Compound, Symmetry, Method, Real part of the dielectric constant at a wavelength of 633 nm, Im(ε) at 633 nm
PdPt3Ga4, R3, DFT (r2SCAN), 8.9, 19
Cu₂RhS₂Se, C2/m, DFT (r2SCAN), 4.3, 12
La6SiAs2S3, C2/m, r2SCAN+rVV10, 5.3, 4.5
Ca₃PbTl₂, Cmmm, DFT (r2SCAN), -11, 6.6
Mo4Fe3, P6/mmm, DFT (r2SCAN), -7.8, 32
AgTe₂Zr₆, P6̄2m, DFT (r2SCAN), 1.2, 21
Cu₆LaSc₂, P6/mmm, DFT (r2SCAN), -10, 9.4
CaHf₄Ir₅, P4/mmm, DFT (r2SCAN), -2.2, 11
Al₃Au₈Ca₃, C2/m, DFT (r2SCAN), -13, 15
IrLa₂SrY, P4/mmm, DFT (r2SCAN), 1.8, 15
Ga₂Pd₃Y, P6/mmm, DFT (r2SCAN), -5.1, 12
La₆S₅, C2/m, r2SCAN+rVV10, -4.2, 5.2
Ga₂MgPdZn, P2₁/m, DFT (r2SCAN), -6.0, 32
Ga₂LaPtZn, Imm2, DFT (r2SCAN), -10, 17
Fe₄Ni₃, P6/mmm, DFT (r2SCAN), -5.2, 24
GePt₃Si₂, P2₁/m, DFT (r2SCAN), 4.2, 16
Y2Pt4AuSi3, P-4m2, DFT (r2SCAN), -5.1, 10
Rh₃S₈, R3̄, DFT (r2SCAN), 14, 18
Ag₄Cu, I4/mmm, DFT (r2SCAN), -15, 1.6
HfGa3, I4/mmm, DFT (r2SCAN), 8.6, 36
AuY₂Zn₅, Cmcm, DFT (r2SCAN), -13, 13
B₃Mo₃Ni, Cmcm, DFT (r2SCAN), 2.2, 29
Mg8AuAl2, Immm, DFT (r2SCAN), -26, 33
MgRh4ZnAl2, P4/mmm, DFT (r2SCAN), -1.9, 16
B₂Ta₃, P4/mbm, DFT (r2SCAN), 4.4, 22
InRhRuZr, F4̄3m, DFT (r2SCAN), 3.6, 19
Ag₃Ba₂Ge, Pmm2, DFT (r2SCAN), -3.5, 14
N₄Ti₂Zr, Cmcm, DFT (r2SCAN), 13, 4.0
Au₃Bi, R3̄m, DFT (r2SCAN), -4.0, 31
NbPd6Sn, P4/mmm, DFT (r2SCAN), 4.2, 35
Ba8Bi4O3, I4/mmm, r2SCAN+rVV10, 7.2, 1.3
Al₂MnRh₃, P3̄m1, DFT (r2SCAN), 3.9, 18